DFT results

(10-10) surface of GaN with one NH2 bonded to each outermost gallium atom and one H to each outermost nitrogen atom, etch step *Ga + *NH2 + HF(g) → *Ga-F + NH3(g) (HF turning NH2 into NH3), 0.99 nm² cell
functional: r²SCAN+rVV10
remark: the saddle covers only a later part of the step; charges from the smooth valence density
Bader charge of the reacting Ga atom at the transition state: 1.70 e
Bader charge of the reacting N atom at the transition state: -1.38 e
Bader charge of the reacting F atom at the transition state: -0.83 e
Bader charge of the reacting H atom at the transition state: 0.53 e